First-principles data

compound & symmetry & method & remark & result \\
\hline
Ca2OsO6 & No. 136 & r2SCAN & - & number of 5d electrons per osmium atom in filled states 4.6; centroid of the occupied Os 5d PDOS (E_VBM = 0) -5.78 eV; number of 2p electrons per oxygen atom in filled states 4.9; centroid of the occupied O 2p PDOS (E_VBM = 0) -2.33 eV \\
CaCe2I6 & No. 12 & r²SCAN+rVV10 & - & nearest-neighbour bond length d(Ca–I) 3.11 angstrom; nearest-neighbour bond length d(Ce–I) 3.22 angstrom \\
SrPdAsO6 & No. 149 & r2SCAN & - & μ_0M_s 0.098 T; Fermi-level spin polarization -98 % \\
Fe4Ru8Ga3Ge & No. 166 & r2SCAN & - & free-carrier plasma frequency 3.88 eV; root-mean-square Fermi velocity 3.85 ×10⁵ m/s; ρ0λ product 13.5 ×10⁻¹⁶ Ω m²; plasma frequency along the direction where it is lowest 2.41 eV; max. plasma freq. 4.43 eV; ρλ product along the best axis 10.4 ×10⁻¹⁶ Ω m² \\
La4GaC & No. 36 & r2SCAN & - & free-carrier plasma frequency 2.02 eV; root-mean-square Fermi velocity 2.57 ×10⁵ m/s; ρ0λ product 33.2 ×10⁻¹⁶ Ω m²; plasma frequency along the direction where it is lowest 1.68 eV; max. plasma freq. 2.26 eV; ρλ product along the best axis 28.2 ×10⁻¹⁶ Ω m² \\
perovskite CrPuO3 & - & HSE06 & - & size of the largest magnetic moment inside any plutonium atomic sphere 4.43 Bohr magnetons; size of the largest magnetic moment inside any chromium atomic sphere 2.41 Bohr magnetons \\
NbMn2B4 & No. 71 & r2SCAN & - & dNN(B–B) 1.79 angstrom; nearest-neighbour bond length d(Mn–B) 2.16 angstrom; nearest-neighbour bond length d(Nb–B) 2.38 angstrom \\
Sr2Cu4SnGe3 & P-4m2 & r2SCAN & - & unscreened Drude plasma energy 5.45 eV; minimum Drude plasma frequency over polarization directions 4.60 eV; lowest volume plasmon energy Ep 13.34 eV; LSPR quality factor −ε′/ε″ (λ = 633 nm) 0.97; absorptance averaged over the solar spectrum in the opaque limit 37 %; light transmittance τv of a 10 nm layer 51 % \\
Y2Pd4AlSi3 & No. 115 & r2SCAN & - & number of 3p electrons per silicon atom in filled states 2.9; normalized first moment of the occupied Si 3p projected density of states about EF -3.49 eV \\
Sr9Sn3N2 & No. 164 & r2SCAN & - & logarithmic derivative of the magnetic moment with respect to volume 0.02; modulus of hydrostatic compression 34.5 GPa \\
SiO2 & P6322 & r2SCAN & - & electron DOS effective mass 0.57 m_0; effective conduction band density of states (300 K) 1.1e+19 cm⁻³; ΔE to next CB 1.83 eV; mh* 2.7 m_0; valence-band density-of-states effective mass 4.5 m_0; NV (300 K) 2.4e+20 cm⁻³ \\
Pr3TiSb5 & No. 193 & r²SCAN+rVV10 & metallic, and in good metals electrons carry most of the heat & charge-carrier thermal conductivity LσT at 300 K calculated with r²SCAN 14 W/m-K; K/G 1.88; longitudinal sound velocity 3.99 km/s; transverse acoustic velocity 2.23 km/s; mean sound velocity vm 2.48 km/s; Debye temperature θD 246 K; theoretical minimum κL 0.52 W/m-K \\